Simulation summary

trimagnesium diphosphide (Mg$_{3}$P$_{2}$) [P$\bar{3}$m1, no. 164] | an independent-particle absorption spectrum (r²SCAN, shifted to HSE06's gap) | electronic contribution to the relative permittivity at the independent-particle level 8.09 | zero-frequency birefringence at the independent-particle level 0.105 | n(0) (IPA) 2.84 | polarization anisotropy of the absorption onset 0.48 eV | calculated absorption onset relative to the band gap 1.13 eV
PbBa$_{2}$TlO$_{6}$ [Fm$\bar{3}$m, no. 225] | DFT (PBEsol) | D$_{calc}$ 8.30 g/cm3 | Fermi-level density of states 0.30 per eV per atom
In$_{2}$ScNaCl$_{6}$ [Fm$\bar{3}$m, no. 225] | r²SCAN+rVV10 | D$_{calc}$ 3.20 g/cm3 | decomposition energy (negative if stable) 17 meV atom⁻¹ | atomization energy per atom 3.68 eV atom⁻¹
Al$_{2}$Ru$_{2}$Ta [I4/mmm, no. 139] | DFT (PBEsol) | net magnetic moment μ 0.00 μB per atom
Zn$_{2}$CaP$_{2}$ [P$\bar{3}$m1, no. 164] | DFT (r2SCAN) | ΔH$_{f}$ -0.85 eV atom⁻¹
Ba3(BO3)P [P63/mmc] | DFT (r2SCAN) | average electron effective mass 1.04 m0
VRbO$_{2}$F$_{2}$ [Amm2, no. 38] | DFT (r2SCAN) | ΔH$_{f}$ -2.84 eV atom⁻¹
caesium hydride (CsH) [Pm$\bar{3}$m, no. 221] | r²SCAN+rVV10, with polar phonons by Feynman's polaron | large-polaron mass m$_{pol}$ (electrons) 0.779 m0 | phonon-renormalized hole mass (Fröhlich polaron) 0.733 m0